Simulation summary

Q: What does r²SCAN give for tetragonal ZrTaSi (No. 139) (+1.5% shear strain between [001] and [100])?
A: The density of states within about 0.2 eV of the Fermi level is 0.472 states/eV per atom, the energy relative to the unstrained cell is 1.171 meV/atom and the shear stress is 1.377 GPa.